Calculated properties

[r2SCAN] amorphous InGaZnO4, O atom (bonded to 2 In, 1 Ga and 1 Zn; 3.54 Å from the defect) at interstitial H (charge -1; as H on metal; nearest metals Ga at 1.7 Å, Zn at 1.7 Å, Zn at 2.8 Å, Ga at 3.1 Å and Zn at 3.2 Å) (remark: such values missed their lab check; a learned potential made the glass; usually not the lowest form at this charge): electric quadrupole coupling constant C_Q of the O-17 nucleus = 3.01 MHz, EFG asymmetry parameter η = 0.79